DFT results

ωB97M-V//r2SCAN+rVV10 predicts that the reaction [CH3O3S]* + Hf(NMe2)4 → NMe2* + [CH3O3S]Hf(NMe2)3 (Hf(NMe2)4 = tetrakis(dimethylamido)hafnium) at a full inhibitor layer of methanesulfonic acid (bound by MeSO3H + OH* → CH3SO3* + H2O; 3.4 per nm²) on amorphous SiO$_2$ with 4.1 OH/nm² (slab cell with a surface area of 1.45 nm²) (remark: not checked against measurements; one patch of a glass that a learned potential made; the separated products may be too high; the slab has a lower form) has an E(separated products) − E(separated reactants) of -0.72 eV.